amorphous HfO2 film surface with an areal OH density of 6.7/nm², dimethylbis(methylcyclopentadienyl)hafnium adsorbed on a full inhibitor layer of acetylacetone (enol) (bound by Hacac + OH* → C5H7O2* + H2O; 3.3 per nm²), less one molecule per cell,, lateral cell area: 1.19 nm² by r²SCAN+rVV10 (remark: not checked against measurements; one patch of a glass that a learned potential made) -> molecular adsorption energy (negative if bound) -0.70 eV
amorphous MoO3 with 4.1 OH per nm² (a model of molybdenum's native oxide), reaction MoCl5 → MoCl4* + Cl* at a full inhibitor layer of bis(dimethylamino)dimethylsilane (bound by SiMe2(NMe2)2 + H* → SiC4H12N* + C2H7N; 2.0 per nm²), less one molecule per cell,, 1.46 nm² cell, gas at 10 Pa by transition-state theory on rev-vdW-DF2//r²SCAN+rVV10 (remark: not checked against measurements; a surface atom is drawn up, over an unknown barrier; one patch of a glass that a learned potential made; the product can fall back, so it assumes a further step that takes 1 s; the reference layer relaxed to a lower form; the top may be a constrained point on the way into the layer; with estimated vibrations) -> log10 of the net rate per site in s⁻¹, ignoring competing reactions (250 °C) -2.7, log10 of the net rate per site in s⁻¹, ignoring competing reactions (400 °C) -5.1, log10 of the net rate per site in s⁻¹, ignoring competing reactions (550 °C) -6.6
disordered RuO2 layer on Ru(0001), with 3.8 OH per nm² (a model of ruthenium's native oxide), reaction O-[C3H9Si]* + Ru(EtCp)2 → O-Ru(EtCp)* + [C3H9Si]EtCp (Ru(EtCp)2 = bis(ethylcyclopentadienyl)ruthenium) at a full inhibitor layer of (dimethylamino)trimethylsilane (bound by SiMe3(NMe2) + H* → SiC3H9* + C2H7N; 2.5 per nm²), less one molecule per cell,, 1.57 nm² cell, gas at 10 Pa by transition-state theory on rev-vdW-DF2//r²SCAN+rVV10 (remark: not checked against measurements; a structure isn't fully relaxed; from a constrained structure, not a true saddle; its electronic state is in doubt; one patch of a glass that a learned potential made; other bonds change too; with estimated vibrations) -> log10 of the rate constant of the reaction from the adsorbed state in s⁻¹ (250 °C) -20.9
methylated amorphous SiO2 (a model of SiOCH), with 2.8 Si-CH3 and 1.4 OH per nm², reaction O-[C3H9Si]* + AlH3(NMe3) → O-AlH2(NMe3)* + [C3H9Si]H (AlH3(NMe3) = trihydrido(trimethylamine)aluminium) at a full inhibitor layer of (dimethylamino)trimethylsilane (bound by SiMe3(NMe2) + H* → SiC3H9* + C2H7N; 0.7 per nm²), 1.45 nm² cell by r²SCAN+rVV10 (remark: not checked against measurements; one patch of a glass that a learned potential made; the slab may have a lower form) -> reaction energy (from the separated reactants to the adsorbed products) -0.93 eV, reaction energy (from the separated reactants to the separated products) -0.65 eV